We ran GGA-PBEsol on PbSi7 in P3m1, trigonal and found that its electronic density of states near the Fermi level (within about 0.2 eV) is 0.177 states/eV per atom. We ran BLYP on CuPt-ordered Ga2SbAs in R3m (1 + 1 superlattice) and found that its electronic density of states near the Fermi level (within about 0.4 eV) is 0.085 states/eV per atom.